{"compound": "nickel indium phosphide (Ni₅InP)", "space_group": "P4/mmm", "method": "LDA (VWN)", "average DOS within approximately ±0.4 eV of the Fermi level [states/eV per atom]": 0.422}
{"compound": "Co-Cu-In compound CoCuIn₂", "space_group": "P6/mmm", "method": "OFR2", "average DOS within approximately ±0.4 eV of the Fermi level [states/eV per atom]": 0.543, "spin polarization P close to the Fermi level [%]": -46.00, "maximum atom-resolved spin moment [Bohr magnetons]": 1.434}
{"compound": "L12 NbRu₃", "system": "Li_Nb center, 1 in 8", "method": "r2SCAN", "average DOS within approximately ±0.4 eV of the Fermi level [states/eV per atom]": 1.085}
{"compound": "scandium platinum carbide (Sc₃PtC)", "space_group": "Imma", "system": "V_C⁰ center, 30-atom cell", "method": "PBEsol", "average DOS within approximately ±0.4 eV of the Fermi level [states/eV per atom]": 0.902}
{"compound": "Ti-Cu-Al compound Ti₄CuAl", "space_group": "P4/mmm", "method": "PBEsol", "average DOS within approximately ±0.4 eV of the Fermi level [states/eV per atom]": 0.969}
{"compound": "Al5N4P", "space_group": "I-4m2", "system": "neutral P vacancy, 50-atom cell", "method": "LDA", "average DOS within approximately ±0.4 eV of the Fermi level [states/eV per atom]": 0.123}
{"compound": "cesium rubidium cadmium antimonide (CsRbCd₂Sb₂)", "space_group": "P4mm", "system": "Na_Cd center, 1 in 8", "method": "vdW-DF2", "average DOS within approximately ±0.4 eV of the Fermi level [states/eV per atom]": 0.329}
{"compound": "manganese nickel selenide (MnNiSe₃)", "space_group": "R3̄", "method": "PBEsol", "remark": "not the ground state", "average DOS within approximately ±0.4 eV of the Fermi level [states/eV per atom]": 0.774, "spin polarization P close to the Fermi level [%]": -25.97, "maximum atom-resolved spin moment [Bohr magnetons]": 2.304, "Ni₂Se₃–Mn₂Se₃ mixing energy (R3̄ endmembers as reference) [meV atom⁻¹]": 26.12}